Within r2SCAN, Mo3N2 [C2/m] is found to have a calculated electronic band gap of 0.00 eV.